Computed values

We ran r²SCAN on ordered V2Al0.75Ga0.25 (space group Immm) and found that its mean distance from Al to its 10 nearest neighbours is 2.718 Å.